crystal, symmetry, theory, PBEsol bandgap without the f bands for the valence state in the Hubbard-I approximation [eV]
LiNdPb6, "Fm-3m, #225", GGA-PBEsol, 0.0